With r2SCAN with spin–orbit coupling, we obtain for tetragonal Co$_4$Mn$_3$Sb [I4/mmm] a local orbital moment on Co for spin quantisation along the c axis of 0.030 μB, a local orbital moment on Sb for spin quantisation along the c axis of 0.005 μB and an orbital moment per Sb atom (M ∥ a) of 0.005 μB.
With r2SCAN with spin–orbit coupling, we obtain for NiRhPt2 [P4/mmm] a local orbital moment on Ni for spin quantisation along the c axis of 0.018 μB, a local orbital moment on Rh for spin quantisation along the c axis of 0.060 μB, a local orbital moment on Pt for spin quantisation along the c axis of 0.059 μB, an orbital moment per Ni atom (M ∥ a) of 0.009 μB, an orbital moment per Rh atom (M ∥ a) of 0.048 μB and an orbital moment per Pt atom (M ∥ a) of 0.060 μB.